Simulation summary

Formula; Symmetry; Method; Result; observed
brownmillerite La2Co2O5; -; r²SCAN+U; formation energy -2.62 eV per atom; -
caesium aluminium sulfate; P-3m1, #164; hybrid DFT (HSE06); computed least direct gap 7.59 eV; -
SrCrF4 (strontium chromium fluoride); I4/mcm, #140; r²SCAN+U+rVV10; "density 4.13 g/cm³; energy above competing phases 2 meV/atom"; SrCrF4 (I-4c2): density 4.07 g/cm³ (X-ray density, X-ray diffraction)
TiCr2H4 (titanium chromium hydride); I4/mmm, #139; DFT (r2SCAN); net magnetic moment 0.00 μB per atom; -
KFeN (potassium iron nitride); P4/nmm, #129; r²SCAN+rVV10; formation energy -0.11 eV per atom; -
Ni3VS4 (nickel vanadium sulfide); C2/m, #12; DFT (r2SCAN); net magnetic moment 0.12 μB per atom; -
PbV3O6(PO4); P21/c, #14; r²SCAN+U; formation energy -2.35 eV per atom; -
Sr2CdAs2 (strontium cadmium arsenide); Cmc21, #36; the RPA on formation and cohesion (on PBEsol's orbitals); cohesive energy by the RPA 2.98 eV per atom; -
ErOs2Si2 (erbium osmium silicide); I4/mmm, #139; DFT (PBE); "density 12.02 g/cm³; energy above competing phases -88 meV/atom; states at Fermi level 0.55 per eV per atom"; -
LiYVO4; Pbcm; r²SCAN+U; "largest atomic moment 0.70 μB; magnetisation 0.00 T; lead of parallel spins over the best other order -54 meV per magnetic atom"; -
gold(I) chloride; P21/m, #11; r²SCAN+rVV10; "density 7.98 g/cm³; energy above competing phases 41 meV/atom; cohesive energy 2.84 eV/atom"; AuCl (I41/amd): density 7.8 g/cm³ (293 K, pycnometry), cohesive energy 2.801 eV per atom (298 K)
Sc3Hg4Si (scandium mercury silicide); Immm, #71; DFT (r2SCAN); "largest atomic moment 0.20 μB; magnetisation 0.00 T; size of the spin polarisation at Fermi level 0.0 %; lead of parallel spins over the best other order -4 meV per magnetic atom"; -
Rb3NaAu4; I-4m2; hybrid DFT (HSE06); computed band gap 0.52 eV; -
LiMn(O2)(PO4); P42/m, #84; hybrid DFT (HSE06); "largest atomic moment 2.65 μB; magnetisation 0.00 T; lead of parallel spins over the best other order -23 meV per magnetic atom"; -
TlBaBiSnTe5; Cmc21, #36; hybrid DFT (HSE06); computed band gap 0.31 eV; -
Fe3O3(BO3); P63/m, #176; hybrid DFT (HSE06); "largest atomic moment 3.86 μB; magnetisation 0.00 T; lead of parallel spins over the best other order -208 meV per magnetic atom"; -